crystal; symmetry; method; result
CaAgZnGe2; I-4m2; r2SCAN meta-GGA; average interband contribution to Im(ε) in the 800–2500 nm range 12
ZrTaSn; P4/nmm; r2SCAN meta-GGA; "interband contribution to ε_2 at 3 eV 17; interband contribution to ε_2 at 5 eV 7.5"